DFT results

The reaction O-Ga(NMe2)2* + H → O-Ga(NMe2)(NMeCH2)* + H2 (hydrogen abstraction by a radical; following O-H* + Ga(NMe2)3 → O-Ga(NMe2)2* + HNMe2; the grafted Ga is bonded to one O and one OH of the surface) on alpha-cristobalite SiO$_2$ (101) surface, single silanol coverage 4.9 /nm² (1.63 nm² slab cell) was studied in rev-vdW-DF2//r²SCAN+rVV10 (remark: not checked against measurements), where its activation barrier (from the adsorbed state) equals -0.03 eV, its transition-state energy (relative to the separated reactants) equals -0.13 eV and its reverse barrier (from the adsorbed products) equals 0.52 eV.